crystal & space group & case & functional & result \\
\hline
K2MgCoH6 & P-3 & - & r2SCAN+rVV10 & DOS within ~0.4 eV of E$_F$ 0.276 states/eV per atom \\
hexagonal AlInSc$_4$ & No. 187 & (11$\bar{2}$0) facet, film 7.4 angstroms in thickness & r²SCAN & specific surface energy 1.29 J/m2 \\
monoclinic Pd$_6$Ca$_2$Sb & No. 12 & (100) facet, film 19.0 angstroms in thickness & PET-MAD-S 1.6 (machine-learned potential) & specific surface energy 1.19 J/m2 \\
monoclinic Nb$_3$Ta$_2$C$_4$ & No. 12 & point defect $\mathrm{Nb_{i}}$ (q = 0), 27-atom host supercell & PBEsol & DOS within ~0.4 eV of E$_F$ 0.393 states/eV per atom \\
trigonal Mo$_2$Ti & No. 164 & (10$\bar{1}$0) facet, film 7.6 angstroms in thickness & PBEsol & specific surface energy 3.02 J/m2 \\
Ta2TiC3 & P-3m1 & - & SCAN+rVV10 & DOS within ~0.4 eV of E$_F$ 0.295 states/eV per atom \\
monoclinic Ta$_2$Zn$_3$O$_8$ & No. 15 & point defect $\mathrm{Ge_{Zn}}$ (site 1 of 2), site fraction 1/6 & MACE-MPA-0 (machine-learned potential) & ΔE$_{sub}$ 1.68 eV \\
orthorhombic BiPd$_{14}$Pt & No. 38 & point defect $\mathrm{Pt_{Pd}}$ (q = 0) (site 7 of 7), 32-atom host supercell & MS-PBEl & DOS within ~0.4 eV of E$_F$ 1.447 states/eV per atom \\